We ran DFT (PBE) on GeSi7Ti8 [P2/m, no. 10] (+2.4% [100] uniaxial strain) and found that its lattice constant a is 4.344 Å, its lattice constant b is 7.282 Å, its lattice constant c is 7.596 Å, its density is 4.522 g/cm³, its mean distance to the nearest neighbour is 2.618 Å and its shortest distance from Si to its first shell of neighbours is 2.598 Å. When C2SiTi3 [P6_3/mmc, no. 194] ((0001) plane strained biaxially by +1.6%) is calculated with DFT (PBE), the lattice constant a is 3.123 Å, the lattice constant c is 17.57 Å, the density is 4.377 g/cm³, the mean distance to the nearest neighbour is 2.226 Å, the shortest distance from Si to its first shell of neighbours is 2.712 Å and the longest distance from Si to its first shell of neighbours is 2.712 Å. In experiments on unstrained C2SiTi3 (P63/mmc), a = 3.07, c = 17.67 Å and the density is 4.53 g/cm³ (theoretical (X-ray) density).